DFT results

Crystal; Space group; System; Method; Average distance between the defect Mg atom and 5 neighboring O atoms [Å]
ordered Hf0.5Zr0.5O2; No. 7; Mg on the Hf site (Mg_Hf), polar o-phase, Hf/Zr on alternating (001) planes, q = -1, defect point group C1; RPBE at r²SCAN's lattice; 2.133